DFT results

Compound	Space group	Theory	Result
Al₄LaNi₂Zn	Immm, No. 71	DFT-r2SCAN	imaginary part of the interband dielectric function at 3 eV 14; imaginary part of the interband dielectric function at 5 eV 8.9
GaIn₅Rh₆	Cmmm, No. 65	DFT-r2SCAN	imaginary part of the interband dielectric function at 3 eV 12; imaginary part of the interband dielectric function at 5 eV 8.6
Au₆Pd₂Zr	C2/m, No. 12	DFT-r2SCAN	imaginary part of the interband dielectric function at 0.5 eV 70; imaginary part of the interband dielectric function at 0.75 eV 43; imaginary part of the interband dielectric function at 1 eV 33; imaginary part of the interband dielectric function at 1.25 eV 27; imaginary part of the interband dielectric function at 1.5 eV 26; imaginary part of the interband dielectric function at 2 eV 21
GaRh₃Y₃	Cmcm, No. 63	DFT-r2SCAN	imaginary part of the interband dielectric function at 3 eV 14; imaginary part of the interband dielectric function at 5 eV 7.1
CaPd₄Sc₃	P4/mmm, No. 123	DFT-r2SCAN	imaginary part of the interband dielectric function at 0.5 eV 47; imaginary part of the interband dielectric function at 0.75 eV 39; imaginary part of the interband dielectric function at 1 eV 28; imaginary part of the interband dielectric function at 1.25 eV 16; imaginary part of the interband dielectric function at 1.5 eV 9.1; imaginary part of the interband dielectric function at 2 eV 5.6
Fe₆GaTi	P4/mmm, No. 123	DFT-r2SCAN	imaginary part of the interband dielectric function at 3 eV 17; imaginary part of the interband dielectric function at 5 eV 7.0
Ba2Pd4SnBi3	P-4m2	r²SCAN+rVV10	imaginary part of the interband dielectric function at 3 eV 8.6; imaginary part of the interband dielectric function at 5 eV 6.8
AlSn₂Sr₂	Ibam, No. 72	DFT-r2SCAN	imaginary part of the interband dielectric function at 0.5 eV 21; imaginary part of the interband dielectric function at 0.75 eV 20; imaginary part of the interband dielectric function at 1 eV 8.3; imaginary part of the interband dielectric function at 1.25 eV 6.5; imaginary part of the interband dielectric function at 1.5 eV 9.4; imaginary part of the interband dielectric function at 2 eV 10